* TaO2 (space group P21/c), (010) surface, 4.8 Å film: optB88-vdW EA 4.37 eV